When amorphous SiO2 on GaAs(001) is calculated with r2SCAN with dielectric-dependent hybrid r2SCAN band edges (remark: a learned potential made the glass; not checked against measurements), the valence band offset ΔE_v (positive if lower in SiO2) is 4.62 eV and the CBM of SiO2 above the VBM of GaAs is 5.05 eV.